{"compound": "tetragonal CrAg3S4", "space_group": "I-42m, No. 121", "system": "point defect Va_Cr^0, 32-atom supercell, referenced to the pure elements", "method": "PBEsol", "E_form [eV]": 4.04}
{"compound": "Ba2Pb", "space_group": "Pnma", "system": "(001) surface, 5.3 Å film", "method": "PBEsol", "work function [eV]": 1.87}